Computed values

When a B atom (bonded to 3 F, and to O of the surface) of intact adsorbed BF3 on clean monoclinic ZrO$_{2}$(-111) surface (surface coverage 0.75 nm⁻²) is calculated with PBEsol ΔSCF on r2SCAN+rVV10 geometries (remark: not checked against measurements), the B 1s CLS relative to B coordinated to 3 F in an isolated BF$_{3}$ molecule is -3.86 eV. We ran rev-vdW-DF2 on AlH(N(CH3)2) adsorbed on Al-terminated D023-ZrAl3(110) and found that its minimum adsorbate–surface Al–Zr distance is 2.81 Å, its shortest bond from adsorbate Al to surface Al is 2.85 Å, its minimum adsorbate–surface N–Al distance is 2.00 Å, its Al–N bond length in the adsorbate is 1.99 Å, its C–N bond length in the adsorbate is 1.48 Å and its Al–H bond length in the adsorbate is 1.61 Å.